* 4H-SiC in P6_3mc, #186, Ge–O defect pair (Ge_Si–O_C), 4H polytype, charge +1, spin 1/2, on the hexagonal site of C and the quasi-cubic site of Si, about Cs symmetry, nucleus: Si with 4 C at 1.87 to 1.89 Å, 3.09 Å from the atom with the most spin, mean of 2 alike: DFT-HSE06 (remark: the isotropic part lacks core polarization) ²⁹Si principal hyperfine coupling constant (smallest in magnitude) -17.1 MHz, median-magnitude eigenvalue of A(²⁹Si) -17.7 MHz, ²⁹Si principal hyperfine coupling constant of largest magnitude -20.2 MHz